Computed values

crystal; space group; case; functional; result
Mo3S3Se2Te; P3m1, no. 156; uniaxial strain ε = +0.8% along [1-100]; rVV10; "energy difference ΔE with respect to the unstrained lattice 0.606 meV per atom; uniaxial stress (tension positive) 1.188 GPa"
Pb5SrTe6; C2/m, no. 12; under biaxial strain of +1.5% in the (010) plane; PET-MAD-S 1.6 (machine-learned potential); "energy difference ΔE with respect to the unstrained lattice 3.470 meV per atom; average in-plane normal stress (+ tensile, − compressive) 1.009 GPa"
CuInSiS4; I-4; +1% biaxial strain in the (001) plane, other dimensions held; vdW-DF-cx; "energy difference ΔE with respect to the unstrained lattice 1.246 meV per atom; average in-plane normal stress (+ tensile, − compressive) 0.910 GPa"
delafossite InAgO2; -; uniaxial strain ε = +2% along [11-20]; DFT (LDA); "energy difference ΔE with respect to the unstrained lattice 2.287 meV per atom; uniaxial stress (tension positive) 2.536 GPa"
HfGa2MgO6; R3, no. 146; uniaxial strain ε = -2.4% along [11-20]; DFT (r2SCAN); "energy difference ΔE with respect to the unstrained lattice 4.389 meV per atom; uniaxial stress (tension positive) -5.458 GPa"
CdCu2SiSTe2Se; Cm, no. 8; +3.6% [100]/[010] shear strain; PET-OMAD-S (machine-learned potential); "energy difference ΔE with respect to the unstrained lattice 1.383 meV per atom; shearing stress (τ) 0.507 GPa"
MgCu2SiS4; Pmn21; -3.6% biaxial strain in the (010) plane; DFT (LDA); "energy difference ΔE with respect to the unstrained lattice 20.12 meV per atom; average in-plane normal stress (+ tensile, − compressive) -4.904 GPa"
Sc3LuS4F4; I4mm, no. 107; under biaxial strain of +2.25% in the (110) plane; OFR2; "energy difference ΔE with respect to the unstrained lattice 7.920 meV per atom; average in-plane normal stress (+ tensile, − compressive) 4.055 GPa"
paratellurite (TeO2); -; ε_biax = -3% in the (110) plane, all other strains zero; DFT-PBEsol; "energy difference ΔE with respect to the unstrained lattice 13.89 meV per atom; average in-plane normal stress (+ tensile, − compressive) -5.751 GPa"
WSTe; P-3m1, no. 164; under biaxial strain of +1.6% in the (0001) plane; PET-MAD-S 1.6+D3(BJ) (machine-learned potential); "energy difference ΔE with respect to the unstrained lattice 5.917 meV per atom; average in-plane normal stress (+ tensile, − compressive) 2.664 GPa"
SnSi7; P-4m2; +1% biaxial strain in the (001) plane; TPSS; "energy difference ΔE with respect to the unstrained lattice 1.943 meV per atom; average in-plane normal stress (+ tensile, − compressive) 1.459 GPa"
Al6N5P; P31m, no. 157; ε_biax = +2.4% in the (0001) plane, all other strains zero; DFT (r2SCAN); "energy difference ΔE with respect to the unstrained lattice 17.84 meV per atom; average in-plane normal stress (+ tensile, − compressive) 9.890 GPa"